First-principles data

We ran harmonic transition-state theory on rev-vdW-DF2 on loss of one F atom from adsorbed WOF to the surface, forming WO* and F*, on Si-terminated WSi$_{2}$(112) in the tetragonal phase (remark: this method missed its lab check on barriers) and found that its log10(k$_{1}$/s⁻¹), forward step, T = 200 °C is 3.3, its log10(k$_{1}$/s⁻¹), forward step, T = 300 °C is 4.9, its log10(k$_{1}$/s⁻¹), forward step, T = 400 °C is 6.1 and its common logarithm of the rate constant of the back reaction in s⁻¹ per site, at 300 °C and unit coverages is 1.4.

We ran harmonic transition-state theory on rev-vdW-DF2 on the reaction Ti(N(CH3)2)Cl* → TiCl* + N(CH3)2* on Al-terminated γ-TiAl(110) (remark: this method missed its lab check on barriers) and found that its log10(k$_{1}$/s⁻¹), forward step, T = 200 °C is 0.8, its log10(k$_{1}$/s⁻¹), forward step, T = 300 °C is 2.8, its log10(k$_{1}$/s⁻¹), forward step, T = 400 °C is 4.2 and its common logarithm of the rate constant of the back reaction in s⁻¹ per site, at 300 °C and unit coverages is 9.0.

When the reaction Mo(CH3NCH2)(N(CH3)2)* → Mo(N(CH3)2)* + CH3NCH2* on Mo(110) is calculated with harmonic transition-state theory on optB88-vdW//rev-vdW-DF2 (remark: the same calculation in rev-vdW-DF2 missed its lab check on barriers), the log10(k$_{1}$/s⁻¹), forward step, T = 200 °C is 2.9, the log10(k$_{1}$/s⁻¹), forward step, T = 300 °C is 4.7, the log10(k$_{1}$/s⁻¹), forward step, T = 400 °C is 6.0 and the common logarithm of the rate constant of the back reaction in s⁻¹ per site, at 300 °C and unit coverages is 8.8.

When the reaction C2H2* → CHC* + H* on Si-terminated NbSi2(10-12) is calculated with harmonic transition-state theory on rev-vdW-DF2 (remark: this method missed its lab check on barriers), the log10(k$_{1}$/s⁻¹), forward step, T = 200 °C is 5.1, the log10(k$_{1}$/s⁻¹), forward step, T = 300 °C is 6.5, the log10(k$_{1}$/s⁻¹), forward step, T = 400 °C is 7.5, the common logarithm of the rate constant of the back reaction in s⁻¹ per site, at 300 °C and unit coverages is 4.3 and the base-10 logarithm of the reactive sticking coefficient at 300 °C is 0.0.